Task: estimate the rev-vdW-DF2 result for the band of the Sn-Si stretch of SiH2 bonded to Cl and Sn (one mode per cell) at the reacting site after the step SiH2Cl2(g) → SiH2Cl* + Cl* (at the two atoms of one dimer (bare Si and bare Sn)) on otherwise H-terminated Si(001)-2×1 (supercell cross-section 2.4 nm²) (remark: not checked against measurements; the product may have lower forms).
Answer: infrared intensity (per cell, field normal to the surface) 0.0 km/mol

Q: What does GGA-PBEsol give for the band of the bend of OH bonded to Si (3 modes per cell) at the reacting site after the step O-H* + HfCl4 → O-HfCl3* + HCl on OH-terminated amorphous SiO$_2$ (4.1 OH nm⁻²) (supercell cross-section 1.5 nm²) (remark: not checked against measurements; one small patch, and a learned potential made the glass; the product may have lower forms; rough, from few k-points)?
A: The infrared intensity (per cell, summed over both in-plane directions) is 710 km/mol.